crystal & space group & method & result & experimental value \\
\hline
HS$_{2}$O$_{4}$Cl$_{3}$ & P1 & r²SCAN+D4 & volume per atom 18.1 A^3/atom & - \\
tetragonal diiron arsenide & P4/nmm & r2SCAN meta-GGA & E$_{form}$ 0.08 eV/atom & - \\
Mn$_{6}$PtGa & P-6m2 & r2SCAN meta-GGA & net magnetization 0.97 μB per atom & - \\
Lu$_{2}$CoTcO$_{6}$ & P2$_{1}$/m & r²SCAN+U & net magnetization 0.00 μB per atom & - \\
La$_{3}$YN$_{4}$ & P4/mmm & r2SCAN meta-GGA & net magnetization 0.00 μB per atom & - \\
MgSc2SiO6 & P21/c & HSE06 hybrid DFT & theoretical band gap 6.58 eV & - \\
HgBO$_{2}$ & P2$_{1}$/c & r²SCAN+rVV10 & shear modulus 17 GPa; modulus of elasticity 45 GPa & - \\
VTcO$_{4}$ & I4$_{1}$md & r²SCAN+U & transport spin polarization for the optimal current direction 0.0 %; largest altermagnetic band splitting 0.00 eV; average AM spin splitting 0.000 eV; E(lowest non-altermagnetic order) − E(lowest altermagnetic order) -2.0 meV per magnetic atom & - \\
H$_{3}$PO$_{2}$ & P2$_{1}$ & r²SCAN+D4 & E$_{form}$ -1.04 eV/atom & H3PO2 (phase not stated): formation enthalpy = -604.6 kJ/mol (298 K) \\
TaPt$_{3}$ & Pm-3m & DFT (PBE) & density 19.90 g/cm^3; energy above the lowest-energy combination of other phases 182 meV atom⁻¹; cohesion energy 6.73 eV/atom; DOS at the Fermi level 1.40 per eV per atom & - \\
Ta$_{2}$Co$_{5}$B$_{2}$P & P4/mbm & r2SCAN meta-GGA & net magnetization 0.59 μB per atom & - \\
Mn2IrIn & P4/mmm & r2SCAN meta-GGA & volume per atom 16.4 A^3/atom & - \\